Computed values

crystal  case  theory  remark  Fermi contact coupling A_iso of ¹⁷O [MHz]  ¹⁷O hyperfine coupling Axx (smallest-magnitude principal value) [MHz]  intermediate-magnitude principal value of the ¹⁷O hyperfine tensor [MHz]  principal value of A(¹⁷O) with the largest magnitude [MHz]
a-InGaZnO (In:Ga:Zn = 2:1:3)  O atom (neighbours Zn at 1.93 Å (which has 5 O), In at 2.03 Å (4 O), In at 2.08 Å (5 O); 3.21 Å from the defect) at an O vacancy (charge +1; the missing O was bonded to 1 In and 2 Zn; nearest metals Zn at 1.5 Å, In at 2.0 Å, Zn at 2.6 Å, Zn at 3.3 Å and Zn at 3.4 Å)  HSE06 on r2SCAN geometries  not checked against measurements; a learned potential made the glass; it may ionize in a larger cell; this form is never the stable one in HSE06  -53.5  -40.4  -41.0  -79.0
amorphous indium zinc oxide with an atomic In:Zn ratio of 2:1  O atom (neighbours Zn at 1.91 Å (which has 5 O), Zn at 1.94 Å (4 O), In at 2.15 Å (4 O); 2.87 Å from the defect) at an O vacancy (charge +1; the missing O was bonded to 3 In; nearest metals In at 1.5 Å, In at 1.9 Å, In at 3.4 Å, Zn at 3.5 Å and In at 3.5 Å)  r²SCAN  not checked against measurements; a learned potential made the glass; it may ionize in a larger cell; this form is never the stable one in HSE06  -42.1  -31.6  -32.1  -62.6
amorphous indium gallium oxide with an atomic In:Ga ratio of 1:1  O atom (neighbours Ga at 2.00 Å (which has 4 O), Ga at 2.12 Å (5 O), In at 2.21 Å (5 O), In at 2.32 Å (6 O); 2.07 Å from the defect) at an O vacancy (charge +1; the missing O was bonded to 3 In and 1 Ga; nearest metals Ga at 2.1 Å, In at 2.1 Å, In at 2.3 Å, In at 2.5 Å and Ga at 3.3 Å)  r²SCAN  not checked against measurements; a learned potential made the glass; this form is never the stable one in HSE06  -67.7  -58.8  -59.4  -84.9
InGaZnO4 (amorphous)  O atom (neighbours Ga at 1.84 Å (which has 4 O), Ga at 1.89 Å (3 O), Zn at 1.92 Å (5 O); 2.82 Å from the defect) at an O vacancy (charge +1; the missing O was bonded to 1 In and 3 Ga; nearest metals Ga at 2.0 Å, Ga at 2.3 Å, Ga at 2.4 Å, In at 2.5 Å and Ga at 3.7 Å)  LAK on r2SCAN geometries  not checked against measurements; a learned potential made the glass; it may ionize in a larger cell; this form is never the stable one in HSE06  -63.3  -55.7  -55.8  -78.6
amorphous gallium zinc oxide with an atomic Ga:Zn ratio of 1:5  O atom (neighbours Ga at 1.84 Å (which has 3 O), Ga at 1.85 Å (4 O), Zn at 1.99 Å (4 O), Zn at 2.47 Å (5 O); 2.96 Å from the defect) at an O vacancy (charge +1; the missing O was bonded to 2 Ga and 1 Zn; nearest metals Ga at 1.6 Å, Ga at 1.9 Å, Zn at 2.2 Å, Zn at 3.0 Å and Zn at 3.4 Å)  LAK on r2SCAN geometries  not checked against measurements; a learned potential made the glass; the structure isn't a minimum in HSE06; this form is never the stable one in HSE06  -28.9  -18.5  -19.0  -49.2
amorphous Ga-Zn oxide (Ga:Zn = 1:2)  O atom (neighbours Ga at 1.85 Å (which has 3 O), Ga at 1.97 Å (6 O), Zn at 2.02 Å (4 O), Zn at 2.12 Å (4 O); 3.33 Å from the defect) at an O vacancy holding one H (charge 0; as H on metal; the missing O was bonded to 2 Ga and 1 Zn; nearest metals Zn at 1.9 Å, Ga at 2.0 Å, Ga at 2.0 Å, Zn at 2.5 Å and Ga at 3.3 Å)  r²SCAN  not checked against measurements; a learned potential made the glass; it may ionize in a larger cell; this form is never the stable one in HSE06  -46.1  -36.7  -37.0  -64.7
amorphous indium gallium oxide with an atomic In:Ga ratio of 1:5  O atom (neighbours Ga at 1.84 Å (which has 4 O), Ga at 1.89 Å (3 O), Ga at 2.13 Å (4 O); 2.36 Å from the defect) at an O vacancy holding one H (charge 0; as H on metal; the missing O was bonded to 3 Ga; nearest metals Ga at 1.6 Å, Ga at 1.9 Å, Ga at 2.3 Å, Ga at 3.4 Å and Ga at 3.6 Å)  LAK on r2SCAN geometries  not checked against measurements; a learned potential made the glass; this form is never the stable one in HSE06  -47.7  -36.0  -36.2  -71.0
a-InGaZnO (In:Ga:Zn = 1:2:1)  O atom (neighbours Ga at 1.83 Å (which has 4 O), Ga at 1.87 Å (4 O), Zn at 1.97 Å (4 O); 2.59 Å from the defect) at interstitial H (charge 0; as H on metal; nearest metals Zn at 1.9 Å, Ga at 2.7 Å, Ga at 3.0 Å, Ga at 3.2 Å and Zn at 3.4 Å)  r²SCAN  a learned potential made the glass; the structure isn't a minimum in HSE06; this form is never the stable one in HSE06  -33.7  -27.1  -27.4  -46.6
a-InGaZnO (In:Ga:Zn = 2:1:2)  O atom (neighbours Zn at 1.88 Å (which has 3 O), In at 2.06 Å (4 O), In at 2.13 Å (6 O); 2.95 Å from the defect) at an O vacancy (charge +1; the missing O was bonded to 1 In, 1 Ga and 1 Zn; nearest metals Zn at 1.8 Å, In at 1.9 Å, Ga at 2.4 Å, Zn at 3.0 Å and In at 3.3 Å)  LAK on r2SCAN geometries  not checked against measurements; a learned potential made the glass; this form is never the stable one in HSE06  -68.0  -50.0  -51.0  -102
amorphous In-Ga-Zn oxide (In:Ga:Zn = 3:1:2)  O atom (neighbours Zn at 1.99 Å (which has 4 O), Zn at 2.01 Å (5 O), In at 2.08 Å (6 O), Zn at 2.10 Å (5 O); H at 2.04 Å; 2.04 Å from the defect) at interstitial H (charge 0; as H on metal; nearest metals Zn at 1.7 Å, Zn at 1.9 Å, Zn at 2.7 Å, In at 3.0 Å and Zn at 3.1 Å)  HSE06 on r2SCAN geometries  a learned potential made the glass; the structure isn't a minimum in HSE06; this form is never the stable one in HSE06  -76.0  -56.0  -56.0  -116
a-InGaZnO (In:Ga:Zn = 2:1:1)  O atom (neighbours Ga at 1.84 Å (which has 3 O), In at 2.21 Å (6 O), In at 2.23 Å (5 O); 2.9 Å from the defect) at an O vacancy (charge +1; the missing O was bonded to 1 In, 1 Ga and 1 Zn; nearest metals Ga at 1.6 Å, In at 2.3 Å, Zn at 2.6 Å, Ga at 3.4 Å and Zn at 3.5 Å)  LAK on r2SCAN geometries  not checked against measurements; a learned potential made the glass; this form is never the stable one in HSE06  -38.2  -26.7  -27.2  -60.7
amorphous gallium zinc oxide with an atomic Ga:Zn ratio of 5:1  O atom (neighbours Ga at 1.86 Å (which has 5 O), Ga at 1.89 Å (3 O), Zn at 1.90 Å (4 O); 3.34 Å from the defect) at an O vacancy holding one H (charge 0; as H on metal; the missing O was bonded to 3 Ga; nearest metals Ga at 1.7 Å, Ga at 2.2 Å, Ga at 2.4 Å, Ga at 3.1 Å and Zn at 3.5 Å)  r²SCAN  not checked against measurements; a learned potential made the glass; this form is never the stable one in HSE06  -73.0  -58.0  -58.0  -103
amorphous indium zinc oxide with an atomic In:Zn ratio of 1:5  O atom (neighbours Zn at 1.90 Å (which has 4 O), Zn at 1.93 Å (4 O), Zn at 2.05 Å (4 O), In at 2.30 Å (5 O); 2.5 Å from the defect) at interstitial H (charge 0; as H on metal; nearest metals Zn at 1.8 Å, In at 2.0 Å, Zn at 2.8 Å, Zn at 2.9 Å and Zn at 3.0 Å)  r²SCAN  a learned potential made the glass; the structure isn't a minimum in HSE06; this form is never the stable one in HSE06  -27.5  -14.6  -14.7  -53.2
Ga2O3 (amorphous)  O atom (neighbours Ga at 1.83 Å (which has 3 O), Ga at 1.89 Å (3 O), Ga at 2.01 Å (6 O); 2.16 Å from the defect) at an O vacancy holding one H (charge 0; as H on metal; the missing O was bonded to 3 Ga; nearest metals Ga at 1.4 Å, Ga at 1.8 Å, Ga at 2.6 Å, Ga at 3.4 Å and Ga at 3.5 Å)  r²SCAN  not checked against measurements; a learned potential made the glass; this form is never the stable one in HSE06  -43.7  -30.0  -30.3  -71.0
amorphous Ga-Zn oxide (Ga:Zn = 2:1)  O atom (neighbours Ga at 1.84 Å (which has 4 O), Ga at 1.86 Å (3 O), Zn at 1.95 Å (4 O); 3.28 Å from the defect) at an O vacancy (charge +1; the missing O was bonded to 2 Ga and 1 Zn; nearest metals Ga at 1.9 Å, Zn at 2.0 Å, Ga at 2.2 Å, Ga at 3.2 Å and Ga at 3.5 Å)  HSE06 on r2SCAN geometries  not checked against measurements; a learned potential made the glass; this form is never the stable one in HSE06  -45.6  -36.7  -37.1  -63.1
amorphous In-Ga-Zn oxide (In:Ga:Zn = 4:2:3)  O atom (neighbours Zn at 2.00 Å (which has 4 O), Zn at 2.01 Å (4 O), Zn at 2.05 Å (4 O), In at 2.06 Å (4 O); 2.7 Å from the defect) at an O vacancy (charge +1; the missing O was bonded to 3 In; nearest metals In at 2.1 Å, In at 2.1 Å, In at 2.5 Å, Zn at 2.9 Å and In at 3.3 Å)  HSE06 on r2SCAN geometries  not checked against measurements; a learned potential made the glass; it may ionize in a larger cell; this form is never the stable one in HSE06  -93.0  -78.0  -79.0  -123
amorphous indium gallium oxide with an atomic In:Ga ratio of 1:2  O atom (neighbours Ga at 1.89 Å (which has 4 O), Ga at 1.94 Å (3 O), In at 2.23 Å (5 O), In at 2.24 Å (6 O); 2.74 Å from the defect) at an O vacancy (charge +1; the missing O was bonded to 3 Ga; nearest metals Ga at 1.8 Å, Ga at 2.3 Å, Ga at 2.7 Å, Ga at 2.9 Å and Ga at 3.0 Å)  HSE06 on r2SCAN geometries  not checked against measurements; a learned potential made the glass; it may ionize in a larger cell; this form is never the stable one in HSE06  -72.5  -64.7  -65.0  -87.7
a-InGaZnO (In:Ga:Zn = 1:3:2)  O atom (neighbours Ga at 1.82 Å (which has 3 O), Ga at 1.83 Å (4 O); 2.67 Å from the defect) at an O vacancy (charge +1; the missing O was bonded to 2 Ga and 1 Zn; nearest metals Ga at 1.6 Å, Ga at 1.9 Å, Zn at 2.1 Å, Zn at 3.8 Å and Ga at 3.8 Å)  r²SCAN  not checked against measurements; a learned potential made the glass; this form is never the stable one in HSE06  -46.5  -30.9  -31.4  -77.3
amorphous In-Ga oxide (In:Ga = 3:1)  O atom (neighbours Ga at 2.06 Å (which has 4 O), In at 2.09 Å (4 O), In at 2.20 Å (6 O), In at 2.63 Å (6 O); 2.82 Å from the defect) at an O vacancy (charge +1; the missing O was bonded to 3 In and 1 Ga; nearest metals Ga at 1.7 Å, In at 1.9 Å, In at 2.4 Å, In at 3.2 Å and Ga at 3.4 Å)  LAK on r2SCAN geometries  not checked against measurements; a learned potential made the glass; it may ionize in a larger cell; this form is never the stable one in HSE06  -128  -116  -116  -153
a-InGaZnO (In:Ga:Zn = 1:1:2)  O atom (neighbours Ga at 1.87 Å (which has 4 O), Zn at 1.91 Å (4 O), Ga at 2.01 Å (5 O); 3.15 Å from the defect) at an O vacancy (charge +1; the missing O was bonded to 1 In and 2 Zn; nearest metals Zn at 1.7 Å, Zn at 2.2 Å, In at 2.2 Å, Zn at 2.8 Å and In at 3.2 Å)  HSE06 on r2SCAN geometries  not checked against measurements; a learned potential made the glass; it may ionize in a larger cell; this form is never the stable one in HSE06  -32.1  -27.7  -27.9  -40.7
amorphous In-Ga-Zn oxide (In:Ga:Zn = 1:4:1)  O atom (neighbours Ga at 1.90 Å (which has 4 O), Ga at 1.91 Å (4 O), In at 2.25 Å (4 O), Zn at 2.48 Å (5 O); 3.08 Å from the defect) at an O vacancy (charge +1; the missing O was bonded to 1 In and 1 Ga; nearest metals Ga at 1.9 Å, In at 1.9 Å, Ga at 2.7 Å, Zn at 3.0 Å and Ga at 3.6 Å)  LAK on r2SCAN geometries  not checked against measurements; a learned potential made the glass; this form is never the stable one in HSE06  -65.8  -53.1  -53.4  -90.9
a-InGaZnO (In:Ga:Zn = 3:1:1)  O atom (neighbours Zn at 1.93 Å (which has 4 O), In at 2.04 Å (4 O), In at 2.21 Å (5 O), In at 2.30 Å (5 O); 2.46 Å from the defect) at an O vacancy (charge +1; the missing O was bonded to 2 In and 1 Ga; nearest metals In at 1.7 Å, Ga at 2.0 Å, In at 2.3 Å, In at 3.0 Å and In at 3.4 Å)  r²SCAN  not checked against measurements; a learned potential made the glass; it may ionize in a larger cell; this form is never the stable one in HSE06  -76.0  -57.0  -59.0  -111
amorphous indium zinc oxide with an atomic In:Zn ratio of 5:1  O atom (neighbours Zn at 1.98 Å (which has 4 O), In at 2.08 Å (5 O), In at 2.16 Å (5 O), In at 2.31 Å (6 O); 2.43 Å from the defect) at interstitial H (charge 0; as H on metal; nearest metals Zn at 1.7 Å, In at 2.1 Å, In at 3.0 Å, In at 3.1 Å and In at 3.2 Å)  LAK on r2SCAN geometries  a learned potential made the glass; the structure isn't a minimum in HSE06; this form is never the stable one in HSE06  -33.4  -18.5  -18.7  -62.9
a-InGaZnO (In:Ga:Zn = 1:3:6)  O atom (neighbours Ga at 1.85 Å (which has 4 O), Zn at 2.07 Å (5 O), In at 2.26 Å (5 O), Zn at 2.41 Å (4 O); 2.43 Å from the defect) at an O vacancy (charge +1; the missing O was bonded to 1 Ga and 2 Zn; nearest metals Zn at 1.6 Å, Ga at 1.8 Å, Zn at 2.4 Å, Zn at 2.6 Å and Ga at 2.8 Å)  HSE06 on r2SCAN geometries  not checked against measurements; a learned potential made the glass; this form is never the stable one in HSE06  -51.7  -37.0  -37.1  -81.0